Li2CdGeS4 [Pmn21]; G0W0 from r2SCAN; G0W0 electron lifetime at 15 eV above the CBM: 0.75 fs